When Hf2GeN4 in Pmma, orthorhombic is calculated with r²SCAN, the mass per unit volume is 9.47 g/cm^3, the energy above the convex hull of competing phases is 0 meV per atom, the cohesion energy is 6.41 eV/atom and the density of states at the Fermi level is 0.08 per eV per atom.
When LaScN2 in C2/m, monoclinic is calculated with r²SCAN, the mass per unit volume is 5.86 g/cm^3 and the cohesion energy is 6.16 eV/atom.
When TiWO4 in P2_1/m, monoclinic is calculated with r²SCAN, the mass per unit volume is 7.60 g/cm^3, the energy above the convex hull of competing phases is 22 meV per atom and the cohesion energy is 6.69 eV/atom.
We ran r²SCAN on SrBiNbO5 in Pna2_1, orthorhombic and found that its mass per unit volume is 6.73 g/cm^3, its energy above the convex hull of competing phases is 30 meV per atom and its cohesion energy is 5.66 eV/atom.
We ran r²SCAN on Y2ScAlO6 in P21/c and found that its mass per unit volume is 5.12 g/cm^3, its energy above the convex hull of competing phases is 31 meV per atom and its cohesion energy is 7.02 eV/atom.
We ran r2SCAN+rVV10 on GaHfF7 in Pmna, orthorhombic and found that its mass per unit volume is 6.08 g/cm^3, its energy above the convex hull of competing phases is 37 meV per atom and its cohesion energy is 5.33 eV/atom.
We ran r2SCAN+U on Ti3SiO6 in P2_12_12_1, orthorhombic and found that its mass per unit volume is 3.94 g/cm^3 and its energy above the convex hull of competing phases is 69 meV per atom.
We ran r2SCAN+rVV10 on HgSc2SiO6 in C2/c and found that its mass per unit volume is 5.70 g/cm^3 and its cohesion energy is 6.01 eV/atom.
When Nb4Mn6ZnAl in P-3m1, trigonal is calculated with r²SCAN, the mass per unit volume is 7.41 g/cm^3, the energy above the convex hull of competing phases is 15 meV per atom, the cohesion energy is 4.31 eV/atom and the density of states at the Fermi level is 0.62 per eV per atom.
We ran r²SCAN on Ti2CoNi in Pm-3m, cubic and found that its mass per unit volume is 6.62 g/cm^3, its energy above the convex hull of competing phases is 45 meV per atom, its cohesion energy is 5.05 eV/atom and its density of states at the Fermi level is 1.00 per eV per atom.
When Ru2IrO7 in P2_1/c, monoclinic is calculated with r2SCAN+rVV10, the mass per unit volume is 8.04 g/cm^3, the energy above the convex hull of competing phases is 7 meV per atom, the cohesion energy is 5.14 eV/atom and the density of states at the Fermi level is 0.23 per eV per atom.
We ran r²SCAN on LiScMg2Cr4Si4 in P4/nmm and found that its mass per unit volume is 3.51 g/cm^3, its energy above the convex hull of competing phases is 107 meV per atom, its cohesion energy is 3.69 eV/atom and its density of states at the Fermi level is 0.43 per eV per atom.
We ran r²SCAN on Cu2HfO4 in P2_1, monoclinic and found that its mass per unit volume is 8.10 g/cm^3, its energy above the convex hull of competing phases is 46 meV per atom and its cohesion energy is 5.67 eV/atom.
We ran r²SCAN on K8Ag2WS8 in C2, monoclinic and found that its mass per unit volume is 2.62 g/cm^3, its energy above the convex hull of competing phases is 38 meV per atom and its cohesion energy is 3.38 eV/atom.
We ran r²SCAN on Cu2Ga5O2N in Cc, monoclinic and found that its mass per unit volume is 6.26 g/cm^3, its energy above the convex hull of competing phases is 100 meV per atom, its cohesion energy is 4.03 eV/atom and its density of states at the Fermi level is 0.10 per eV per atom.
When V4Si in R-3, rhombohedral is calculated with r²SCAN, the mass per unit volume is 5.98 g/cm^3, the energy above the convex hull of competing phases is 0 meV per atom, the cohesion energy is 5.09 eV/atom and the density of states at the Fermi level is 1.27 per eV per atom.
When orthorhombic CoTe2 in Pnnm, orthorhombic is calculated with r2SCAN+D4, the mass per unit volume is 7.88 g/cm^3, the energy above the convex hull of competing phases is -40 meV per atom and the density of states at the Fermi level is 0.26 per eV per atom. In the lab, it shows a density of 8 g/cm³ (marcasite, from X-ray cell).
We ran r2SCAN+rVV10 on In2TeSe2 in I4_1md, tetragonal and found that its mass per unit volume is 5.05 g/cm^3, its energy above the convex hull of competing phases is 9 meV per atom and its cohesion energy is 3.22 eV/atom.
We ran r²SCAN on Y6Mn3Ni7Ga2 in C2/m, monoclinic and found that its mass per unit volume is 6.88 g/cm^3, its energy above the convex hull of competing phases is 91 meV per atom, its cohesion energy is 4.38 eV/atom and its density of states at the Fermi level is 0.68 per eV per atom.
We ran r2SCAN+rVV10 on RhSiSb in P2_1, monoclinic and found that its mass per unit volume is 7.23 g/cm^3, its energy above the convex hull of competing phases is 118 meV per atom, its cohesion energy is 4.94 eV/atom and its density of states at the Fermi level is 0.18 per eV per atom.
We ran r²SCAN on ZnIn2As2Te in Cc, monoclinic and found that its mass per unit volume is 5.55 g/cm^3 and its energy above the convex hull of competing phases is 13 meV per atom.
We ran r2SCAN+U+rVV10 on BiCo2GaO5 in Aem2, orthorhombic and found that its mass per unit volume is 7.66 g/cm^3 and its energy above the convex hull of competing phases is 143 meV per atom.
When Ba3YInSb4 in P212121 is calculated with r²SCAN, the mass per unit volume is 5.21 g/cm^3, the energy above the convex hull of competing phases is 67 meV per atom and the cohesion energy is 3.66 eV/atom.
When Ti3MnFe4Co4AlSi3 in Fm-3m is calculated with r²SCAN, the mass per unit volume is 6.98 g/cm^3, the energy above the convex hull of competing phases is 52 meV per atom, the cohesion energy is 5.01 eV/atom and the density of states at the Fermi level is 0.14 per eV per atom.